Simulation summary

Calculations on the gas-phase reaction LaBr3 → LaBr2 + Br with r2SCAN-D4//PBE0-D3(BJ) (remark: not checked against measurements) yield a ΔH_diss(298 K) of the bond of 454.2 kJ/mol. With r2SCAN-D4//PBE0-D3(BJ), we obtain for the gas-phase reaction In(dmap) → In + dmap (dmap: 1-dimethylamino-2-propoxo) (remark: not checked against measurements; spin-orbit coupling is treated only roughly) a ΔH_diss(298 K) of the bond of 342.1 kJ/mol. Calculations on the gas-phase reaction TaF5(OH2) → TaF5 + H2O with r2SCAN-D4//PBE0-D3(BJ) (remark: not checked against measurements) yield a ΔH_diss(298 K) of the bond of 86.6 kJ/mol. Calculations on the gas-phase reaction Ti(NH2)(NMe2)3 → Ti(NH2)(NMe2)2 + NMe2 with PBE0-D3(BJ) (remark: not checked against measurements) yield a ΔH_diss(298 K) of the bond of 309.0 kJ/mol and a molar reaction entropy Δ_rS_m at 298 K and 1 bar of 191 J/(mol K). With PBE0-D3(BJ), we obtain for the gas-phase reaction MoO2Cl2(NH2Me) → MoO2Cl2 + MeNH2 (remark: this method missed its lab check) a ΔH_diss(298 K) of the bond of 85.0 kJ/mol and a molar reaction entropy Δ_rS_m at 298 K and 1 bar of 167 J/(mol K). Calculations on the gas-phase reaction SeHMe → SeMe + H with r2SCAN-D4//PBE0-D3(BJ) yield a ΔH_diss(298 K) of the bond of 308.7 kJ/mol. Calculations on the gas-phase reaction PI3 → PI2 + I with ωB97M(2)//PBE0-D3(BJ) yield a ΔH_diss(298 K) of the bond of 181.8 kJ/mol. Calculations on the gas-phase reaction GaH3(OMe2) → GaH3 + Me2O with CCSD(T)//PBE0-D3(BJ) yield a ΔH_diss(298 K) of the bond of 67.8 kJ/mol. With CCSD(T)//PBE0-D3(BJ), we obtain for the gas-phase reaction ZnMe(NHiPr) → ZnMe + NHiPr (remark: not checked against measurements) a ΔH_diss(298 K) of the bond of 345.5 kJ/mol. Calculations on the gas-phase reaction Te(OEt)2 → Te(OEt) + OEt with r2SCAN-D4//PBE0-D3(BJ) (remark: not checked against measurements) yield a ΔH_diss(298 K) of the bond of 216.3 kJ/mol. With ωB97M(2)//PBE0-D3(BJ), we obtain for the gas-phase reaction SnBr2 → SnBr + Br (remark: spin-orbit coupling is treated only roughly) a ΔH_diss(298 K) of the bond of 322.3 kJ/mol. Calculations on the gas-phase reaction LaCl3(NH2Me) → LaCl3 + MeNH2 with r2SCAN-D4//PBE0-D3(BJ) (remark: not checked against measurements) yield a ΔH_diss(298 K) of the bond of 123.7 kJ/mol. With r2SCAN-D4//PBE0-D3(BJ), we obtain for the gas-phase reaction Co(C2H4)(CO)2(NO) → Co(CO)2(NO) + C2H4 (remark: this method missed its lab check; the functionals disagree widely; the program warned about an electronic state) a ΔH_diss(298 K) of the bond of 137.0 kJ/mol. With ωB97M-V//PBE0-D3(BJ), we obtain for the gas-phase reaction Si(CF3)Cl3 → SiCl3 + CF3 a ΔH_diss(298 K) of the bond of 361.0 kJ/mol, a Gibbs energy change on reaction at 298 K and 1 bar of 305 kJ/mol, a Gibbs energy change on reaction at 500 K and 1 bar of 265 kJ/mol and a Gibbs energy change on reaction at 700 K and 1 bar of 227 kJ/mol. With CCSD(T)//PBE0-D3(BJ), we obtain for the gas-phase reaction ReCp(CO)2(NCMe) → ReCp(CO)2 + MeCN (NCMe: acetonitrile) (remark: not checked against measurements) a ΔH_diss(298 K) of the bond of 170.8 kJ/mol. With ωB97M(2)//PBE0-D3(BJ), we obtain for the gas-phase reaction Cu(hfac)2(NHMe2) → Cu(hfac)2 + HNMe2 (hfac: hexafluoroacetylacetonato) (remark: this method missed its lab check) a ΔH_diss(298 K) of the bond of 87.1 kJ/mol.